DFT results

Task: estimate the r2SCAN+D3(BJ) result for two-layer pseudowollastonite (CaSiO3) [C2/c].
Answer: theoretical largest gap near EF 5.494 eV and theoretical energy of the lowest unoccupied state relative to the highest occupied state 5.494 eV

Q: What does HSE06 give for the hexagonal Ga1 Ge1 N2 Ti4(11-20) surface [P-6m2, hexagonal] (t_film = 7.5 Å)?
A: The work function is 3.4 eV.

Q: What does r2SCAN give for rhombohedral Al3 Ga1 In2 N6 [R3, rhombohedral]?
A: The unit-cell parameter a is 5.643 Å and the lattice constant c is 15.94 Å.

Task: estimate the r2SCAN result for tetragonal C5 Ta4 Zr1 [I4/mmm, tetragonal].
Answer: V/N 11 Å³/atom

Task: estimate the r2SCAN+rVV10 result for the trigonal Ba1 Bi2 O6(10-11) surface [P-31m, trigonal] (t_film = 14.8 Å).
Answer: theoretical smallest valence-to-conduction band gap at the same k-point 1.607 eV
When bulk Ba1 Bi2 O6 (P-31m) is measured, the optical gap is 2.6 eV (diffuse reflectance).

Task: estimate the PET-OMat-S (machine-learned potential) result for a neutral Se monovacancy (VSe) in tetragonal Pb2 Se1 Te1 [I4_1/amd, tetragonal] (32-atom supercell, referenced to the pure elements).
Answer: defect formation enthalpy ΔHf 2.2 eV

Q: What does LDA give for S substituting for O (site 5 of 6) in Bi2Ti4O11 [P-1] (1 in 22) (remark: doubtful: it includes the strain energy of another functional's geometry)?
A: The substitutional energy is 4.6 eV.

Task: estimate the PBEsol result for monoclinic Ga2 In3 P5 [C2, monoclinic] (remark: without LO-TO splitting).
Answer: top zone-centre optical mode 360 cm^-1

Q: What does vdW-DF-cx give for orthorhombic Cu2 O5 Sr3 [Immm, orthorhombic]?
A: The N(E) within ~0.2 eV of EF is 0.233 states/eV per atom.

Q: What does r2SCAN give for monoclinic Ba1 P3 [C2/m, monoclinic]?
A: The V/N is 25 Å³/atom.

Task: estimate the PET-OMat-S (machine-learned potential) result for the cubic Ru3 V1(111) surface [Pm-3m, cubic] (t_film = 10.8 Å).
Answer: surface formation energy 2.1 J/m2

Q: What does PBEsol give for triclinic KMgH9C2O10 [P-1, triclinic]?
A: The unit-cell parameter a is 5.258 Å, the unit-cell edge length b is 6.633 Å and the lattice constant c is 7.047 Å.